Computed values

Task: estimate the r²SCAN result for a hydroxyl's O at an O vacancy holding two H (charge +2) in amorphous In-Ga-Zn oxide (In:Ga:Zn = 1:1:2) (remark: such values missed their lab check; a learned potential made the glass; some sites include a lasting rearrangement of the glass).
Answer: ¹⁷O C_Q magnitude (mean of 8 sites) 5.53 MHz, minimum magnitude of the ¹⁷O quadrupolar coupling constant C_Q over 8 sites 3.98 MHz, largest absolute ¹⁷O quadrupole coupling constant C_Q among 8 sites 6.79 MHz and 1σ spread in the magnitude of C_Q(¹⁷O) across 8 sites 1.04 MHz

Task: estimate the ωB97M-V/C-PCM//B3LYP-D4 result for the H2SO4-promoted aqueous-phase hydrolysis of the Si-O linkage in the Si(OSiH3)3-OH cluster representing SiO2 (associative mechanism, 3 additional explicit waters, preformed etchant complex at 1 mol/L) (remark: this method missed its lab check).
Answer: ΔG_RC relative to isolated reactants (T = 25 °C) 18.3 kJ/mol, Gibbs free energy difference ΔG at 25 °C of transition state 1 (Si-O formation accompanied by H transfer) with respect to the sum of the isolated reactants 66.6 kJ/mol, Gibbs free energy of the intermediate (adduct) relative to the separated reactants at 25 °C 62.5 kJ/mol, free energy of the second transition state (Si–O bond breaking and hydrogen transfer) with respect to the isolated reactants at 25 °C 69.4 kJ/mol and ΔG_PC relative to isolated reactants (T = 25 °C) 21.7 kJ/mol